{"formula": "silicon (100) surface in the 2×1 reconstruction with one fluorine atom at each end of every dimer", "case": "etch step (*Si)2(*SiF)SiF + NH3(g) → (*Si)2(*SiF)Si(NH2) + HF(g) (NH3 replacing F), 1.18 nm² cell", "xc": "HSE06-D3(BJ)//r²SCAN+rVV10", "remark": "not checked against measurements", "energy of adsorption before reaction (negative = favourable) [eV]": -0.53, "net energy change from isolated reactants to isolated products [eV]": 0.45, "E(adsorbed products) − E(separated reactants) [eV]": -0.02, "E_des of the gaseous product [eV]": 0.47}
{"formula": "H-passivated Si(001)-(2×1)", "case": "reaction AsH3(g) + H* → AsH2* + H2(g) (exchange with a surface group; the two bonds swap partners) at a surface Ge atom next to Ge, 2.36 nm² cell", "xc": "ωB97M-V//r²SCAN+rVV10", "remark": "not checked against measurements", "ΔE_ads before reaction (negative if bound) [eV]": -0.24, "E(separated products) − E(separated reactants) [eV]": -0.44, "reaction energy to the adsorbed product state, referenced to the separated reactants, before desorption [eV]": -0.51, "energy required to desorb the gaseous product [eV]": 0.07}
{"formula": "dissociative electron attachment to gas-phase C₂F₆ yielding C₂F₅⁻ + F", "case": "parent molecule: hexafluoroethane", "xc": "r²SCAN-D4//ωB97X-D3(BJ)", "remark": "not checked against measurements", "0 K thermochemical threshold energy [eV]": 3.57}
{"formula": "tin at the coincidence interface of copper (111) with silicon-terminated 3C-SiC(111)", "case": "one solute atom per 0.72 nm², matched at 13:9 surface cells, rotated by 13.9°, SiC strained by -1.4% and -1.4%", "xc": "RPBE", "remark": "the same calculation in r2SCAN missed its lab check; an idealized interface, with no sites tried inside the SiC; the conductor would break within itself first", "Rice-Wang strengthening energy per solute atom (positive = strengthening, negative = embrittling), solute remaining on the Cu surface [eV]": -0.87}